DFT results

We ran DFT-HSE06 on a S_C-B_Si pair in 4H-SiC (4H polytype, charge 0, spin 1/2, on the hexagonal site of C and the hexagonal site of Si, about Cs symmetry, nucleus: Si with 4 C at 1.88 to 1.89 Å, 5.65 Å from the atom with the most spin) (remark: the cell is far too small for this state; sensitive to the k-mesh; rough, as it's sensitive to the k-mesh; the isotropic part lacks core polarization) and found that its smallest-magnitude principal value of the ²⁹Si hyperfine tensor is -27.3 MHz, its middle principal silicon-29 HFC value by magnitude is -27.3 MHz and its largest-magnitude principal value of the ²⁹Si hyperfine tensor is -29.7 MHz.